First-principles data

[PBEsol] Fe₂NiAl₂B₂ (space group Cmmm, #65): density of electronic states g(E) within roughly 0.2 eV on either side of the Fermi level = 0.497 states/eV per atom, spin polarisation in the vicinity of the Fermi level = -9.67 %, largest on-site spin moment = 0.956 Bohr magnetons